Computed values

When Au<sub>2</sub>SnSb [Pmmn, no. 59] is calculated with r²SCAN, the root-mean-square Fermi speed ⟨v_F²⟩^(1/2) is 10.12 10⁵ m/s, the ω<sub>p</sub> (E ∥ a) is 6.57 eV, the Drude plasma frequency for E ∥ b is 6.58 eV and the Drude plasma frequency for E ∥ c is 6.92 eV.

We ran r²SCAN on Zr<sub>2</sub>AlN MAX phase and found that its root-mean-square Fermi speed ⟨v_F²⟩^(1/2) is 5.33 10⁵ m/s, its ω<sub>p</sub> (E ∥ a) is 4.27 eV, its Drude plasma frequency for E ∥ b is 4.27 eV and its Drude plasma frequency for E ∥ c is 3.77 eV.